DFT results

With r2SCAN+rVV10, we obtain for a surface N atom (bonded to 3 Ga, and to C of the adsorbate; level with the adsorbate-free surface's top heavy atom) beside intact adsorbed acetic acid on bare GaN(10-10) surface (coverage 1.01 per nm²) (remark: at best metastable, as a reacted form is lower) a length of the shortest nitrogen–gallium bond of 1.91 angstrom, a maximum N–Ga bond length of 1.98 angstrom and a nitrogen–carbon bond distance to the adsorbate of 1.54 angstrom.